Computed values

crystal & space group & functional & inverse screening radius [Å⁻¹] \\
\hline
As$_2$BeSr$_2$ & Pmmn, No. 59 & a fit to the RPA's screening (on r2SCAN's bands) & 1.19 \\
ordered In$_{0.2}$Al$_{0.8}$N & I$\bar{4}$, No. 82 & a fit to the RPA's screening (on r2SCAN's bands) & 1.38 \\
M'-YTaO4 & P2/c & a fit to the RPA's screening (on r2SCAN's bands) & 1.46 \\
Ba$_2$CsNb$_2$O$_{12}$RbZr$_2$ & P$\bar{4}$m2, No. 115 & a fit to the RPA's screening (on r2SCAN's bands) & 1.40 \\
tungsten tetrafluoride (WF$_4$) & Immm, No. 71 & a fit to the RPA's screening (on r2SCAN's bands) & 1.40 \\
CsCdAs & P63/mmc & a fit to the RPA's screening (on r2SCAN's bands) & 1.08 \\
ordered Os$_2$Ge$_{0.5}$Si$_{2.5}$ & P2$_1$2$_1$2, No. 18 & a fit to the RPA's screening (on r2SCAN's bands) & 1.44 \\
CdGe$_2$N$_4$Zn & I$\bar{4}$, No. 82 & a fit to the RPA's screening (on r2SCAN's bands) & 1.41 \\
Ac$_3$AlTe$_6$ & P2$_1$2$_1$2, No. 18 & a fit to the RPA's screening (on r2SCAN's bands) & 1.19 \\
Cl$_2$F$_2$RbTl$_3$ & R$\bar{3}$m, No. 166 & a fit to the RPA's screening (on r2SCAN's bands) & 1.21 \\
GeSSe & I2$_1$2$_1$2$_1$, No. 24 & a fit to the RPA's screening (on r2SCAN's bands) & 1.21 \\
ordered Ga$_{0.5}$Al$_{1.5}$O$_3$ & R3, No. 146 & a fit to the RPA's screening (on r2SCAN's bands) & 1.51 \\
Na$_2$PdSe$_2$ & Cmc2$_1$, No. 36 & a fit to the RPA's screening (on r2SCAN's bands) & 1.16 \\
Ga3AlSb4 & P-43m & a fit to the RPA's screening (on r2SCAN's bands) & 1.14 \\
As$_2$CdMgSe$_2$Sr$_3$ & P2/m, No. 10 & a fit to the RPA's screening (on r2SCAN's bands) & 1.19 \\
Ba$_3$MgO$_8$Si$_2$ & P$\bar{3}$m1, No. 164 & a fit to the RPA's screening (on r2SCAN's bands) & 1.41 \\
Cl$_3$Dy$_2$N & Pbcn, No. 60 & a fit to the RPA's screening (on r2SCAN's bands) & 1.30 \\
F$_9$K$_8$O$_6$Ta$_2$Tl$_3$ & I4mm, No. 107 & a fit to the RPA's screening (on r2SCAN's bands) & 1.29 \\
Bi$_4$O$_3$Sr$_9$ & I4mm, No. 107 & a fit to the RPA's screening (on r2SCAN's bands) & 1.15 \\
ordered Hg$_{0.5}$Zn$_{0.5}$Te & I$\bar{4}$2d, No. 122 & a fit to the RPA's screening (on r2SCAN's bands) & 1.15 \\
BaS$_4$W & Pnna, No. 52 & a fit to the RPA's screening (on r2SCAN's bands) & 1.21 \\
AlLi$_4$N$_6$SiSr$_2$Y & Cm, No. 8 & a fit to the RPA's screening (on r2SCAN's bands) & 1.32 \\
GaSbO4 & I41md & a fit to the RPA's screening (on r2SCAN's bands) & 1.47 \\
wolframite-type magnesium tungsten oxide & P2/c, No. 13 & a fit to the RPA's screening (on r2SCAN's bands) & 1.44 \\
Al$_4$CdP$_4$Se & R3m, No. 160 & a fit to the RPA's screening (on r2SCAN's bands) & 1.20 \\
OsSTe & P2$_1$3, No. 198 & a fit to the RPA's screening (on r2SCAN's bands) & 1.42 \\
CsGaGe4Se10 & I-4 & a fit to the RPA's screening (on r2SCAN's bands) & 1.07 \\
trigonal MgAl$_{2}$CS$_{2}$ & No. 164 & a fit to the RPA's screening (on r2SCAN's bands) & 1.29 \\
As$_4$CdHgSi$_2$ & Pc, No. 7 & a fit to the RPA's screening (on r2SCAN's bands) & 1.20 \\
NaAlGeTe4 & I-4 & a fit to the RPA's screening (on r2SCAN's bands) & 1.10 \\
BiI$_6$Tl$_3$ & P2$_1$/c, No. 14 & a fit to the RPA's screening (on r2SCAN's bands) & 1.13 \\
Ag$_3$O$_4$S & Fm$\bar{3}$m, No. 225 & a fit to the RPA's screening (on r2SCAN's bands) & 1.42 \\